{"formula": "F-43m CuI(110) on P-4m2 InGaAs2(100) [zincblende (110)]", "xc": "r²SCAN+rVV10 with dielectric-dependent hybrid r²SCAN band edges", "remark": "not checked against measurements", "valence band offset of the film with respect to the substrate [eV]": -0.51, "conduction band offset of the film with respect to the substrate [eV]": 1.83}
{"formula": "I41/amd HfSiO4(101) on Fdd2 Ag2O3(010)", "xc": "r²SCAN+rVV10 with HSE06 band edges", "valence band offset of the film with respect to the substrate [eV]": -0.04, "conduction band offset of the film with respect to the substrate [eV]": 5.55}
{"formula": "Bi2TeO6(010) with a Cs2TeCl6(100) overlayer", "xc": "r²SCAN+rVV10 with HSE06 band edges", "valence band offset of the film with respect to the substrate [eV]": 0.10, "conduction band offset of the film with respect to the substrate [eV]": 0.32}
{"formula": "SrTiO3(100) with a MgO(100) overlayer", "xc": "HSE06", "remark": "this method missed its lab check", "valence band offset of the film with respect to the substrate [eV]": -0.23, "measured": "the interface of MgO with SrTiO3: valence band offset 0 eV (in size)"}